DFT results

| crystal | symmetry | case | method | mean atomic volume [Å^3/atom] |
|---|---|---|---|---|
| rhombohedral C7 Ta6 Zr1 | R-3m, no. 166 | under 4 GPa pressure | PET-OMAD-S (machine-learned potential) | 11.0 |